First-principles data

Task: estimate the DFT (PBEsol) result for delafossite silver indium oxide (ε_biax = +0.5% in the (0001) plane).
Answer: bulk modulus 122 GPa

Q: What does PET-OMAD-S (machine-learned potential) give for B32 lithium aluminide?
A: The bulk modulus is 47 GPa.